Calculated properties

We ran RPBE on rescaled r2SCAN geometries on Cl$_{\mathrm{i}}$ in TaN (#187) (Cl takes a site of N and pushes that atom out, under 1 bar of Cl2, if no compound forms) (remark: not checked against measurements; the small cell strains the interstitial, raising its energy) and found that its common logarithm of the equilibrium Cl-to-host atom ratio in solid solution at 100 °C is -128.5, its common logarithm of the equilibrium Cl-to-host atom ratio in solid solution at 400 °C is -73.3 and its common logarithm of the equilibrium Cl-to-host atom ratio in solid solution at 800 °C is -47.7.
When Cl$_{\mathrm{i}}$ in Ti$_{5}$Si$_{3}$ (#193) (under 1 bar each of HCl and H2, if no compound forms) is calculated with r2SCAN meta-GGA (remark: not checked against measurements; beyond the dilute limit, so only a formal value), the common logarithm of the equilibrium Cl-to-host atom ratio in solid solution at 100 °C is 4.2 and the common logarithm of the equilibrium Cl-to-host atom ratio in solid solution at 400 °C is -0.4.
We ran PBEsol on rescaled r2SCAN geometries on Cl$_{\mathrm{i}}$ in NbAl$_{3}$ (#139) (under 1 bar each of HCl and H2, if no compound forms) (remark: not checked against measurements) and found that its common logarithm of the equilibrium Cl-to-host atom ratio in solid solution at 100 °C is -81.0, its common logarithm of the equilibrium Cl-to-host atom ratio in solid solution at 400 °C is -46.9 and its common logarithm of the equilibrium Cl-to-host atom ratio in solid solution at 800 °C is -31.0.
When interstitial Cl in HfC (Fm-3m) (Cl takes a site of C and pushes that atom out, under 1 bar each of HCl and H2, if no compound forms) is calculated with r2SCAN meta-GGA (remark: not checked against measurements), the common logarithm of the equilibrium Cl-to-host atom ratio in solid solution at 100 °C is -74.1, the common logarithm of the equilibrium Cl-to-host atom ratio in solid solution at 400 °C is -42.9 and the common logarithm of the equilibrium Cl-to-host atom ratio in solid solution at 800 °C is -28.3.